Computed values

α-AlF₃(011̄2) decorated with a single added AlF₃ unit, added Al atom (originally bonded to 5 F) carrying 3 NH2 (the surface has 3 F fewer), periodic surface cell, 1.92 nm² in area; r2SCAN+rVV10; q_Bader(Al) 2.57 e; total ligand charge by Bader partitioning -2.36 e; outward relaxation of the Al atom 0.11 Å; shortest bond length between the Al atom and the surface 1.91 Å; number of bonds anchoring the aluminum atom to the surface that remain 1